Computed values

crystal  symmetry  case  method  remark  result
auricupride (AuCu3)  -  -  SG4  -  electronic density of states near the Fermi level (within about 0.4 eV) 0.289 states/eV per atom
YAu2Si2 (yttrium gold silicide)  I4/mmm, tetragonal  As at the Si position, 1 of 10 replaced  HSE  -  electronic density of states near the Fermi level (within about 0.4 eV) 0.186 states/eV per atom
Rh-Co-Al compound Rh2CoAl3  P4/mmm, tetragonal  neutral Al vacancy defect (14-fold site), 24-atom simulation cell  HSE  -  electronic density of states near the Fermi level (within about 0.4 eV) 0.208 states/eV per atom; spin polarisation in the vicinity of the Fermi level -9.86 %; net μ_spin per cell 2.512 Bohr magnetons; maximum local spin moment 1.218 Bohr magnetons
La5Si3O  Fmmm, orthorhombic  N at the O position, 1 of 4 replaced  HSE12s  doubtful: the cells may differ in a second way, such as a distortion that only some of them made, so their differences needn't come from the stated change  electronic density of states near the Fermi level (within about 0.4 eV) 0.640 states/eV per atom